GeSe$_{2}$ with an amorphous structure, reaction Ge-Se + H2O → Ge-OH + H-Se of one molecule with one Ge-Se bond, at one 2.4 Å bond picked for a low product, with the attacked Ge bonded to 4 Se, and the leaving Se to 1 Se and 1 Ge at an angle of 108° to the bond
functional: PBE0-D3(BJ) on r2SCAN+rVV10 geometries
remark: barely checked against measurements; a learned potential made the glass; probably about 0.2 eV too low, to judge by coupled cluster on molecules; a higher saddle may lie on the way
transition-state energy (relative to the free gas and the empty glass): 1.00 eV
activation barrier (from the molecule's lowest state beside the bond): 1.16 eV